DFT-r2SCAN gives a nearest-neighbor La_Hf–N_O pair in ordered Hf0.5Zr0.5O2 in Pc (polar orthorhombic phase, Hf and Zr in alternate (001) planes, charge 0, on the O site with 2 Hf at 2.12 to 2.24 Å and 2 Zr at 2.15 to 2.26 Å, atom: O with 2 Zr at 2.12 to 2.25 Å, 1 Hf at 2.16 Å and 1 La at 2.44 Å, 2.4 Å from the defect) an O Bader charge q (ground state) of -1.35 e and a change in O Bader charge relative to the perfect crystal of -0.01 e. r2SCAN on r2SCAN+rVV10 geometries predicts that a surface O atom (bonded to Si, and to Hf of the adsorbate; 0.3 Å below the adsorbate-free surface's top heavy atom) beside the adsorbed product of the step O-Hf(NEtMe)3* + AcOH → O-Hf(NEtMe)2(OAc)* + HNEtMe (earlier: Hf(NEtMe)4 binds at O-H and loses NEtMe as HNEtMe) on α-cristobalite SiO2(101) with 4.9 single silanols per nm² (coverage 0.61 per nm²) (remark: the product may have lower forms) has a ground-state QTAIM charge of O of -1.49 e and a Q_Bader of O (final state, incl. core-hole charge) of -0.84 e.